DFT results

Experimentally, GaSe (phase not stated) has an electron affinity of 3.35 eV. When a sheet of β-GaSe (space group P63/mmc) (2 layers) is calculated with PBE+D3, the electron affinity (EA) is 3.78 eV.